Calculated properties

Crystal & System & Method & Remark & Thermodynamically stable charge state with the Fermi level at the Si valence band maximum [e] & Equilibrium charge state at EF = EC in Si [e] \\
\hline
Si_3≡Si• with added O near the interface of nitrided SiO2 on Si(001) & in the silicon, 1.4 Å away from interface 1 & HSE06 & one site in one model; shallow levels aren't counted; a lower structure may be missing; the passivant also bonds to other atoms; the defect moves or rebonds away from this site & 1 & -1 \\
Si dangling bond backed by N_2O, with added S, in the interface region of Si4O5N2 on a Si(001) substrate & 4.1 Å into the a-Si4O5N2 from interface 1 & HSE06 & one site in one model; shallow levels aren't counted; a lower structure may be missing; the passivant also bonds to other atoms; its rebonding leaves an atom further out short of a bond & 1 & -1 \\
As-substituted Si dangling-bond site (two Si and one O back-bonds) near the HfO2/Si(001) interface & at a depth of 0.5 Å in Si, measured from interface 1 between its upper (001) face and HfO2 & r²SCAN & one site in one model; shallow levels aren't counted & 0.00 & -2 \\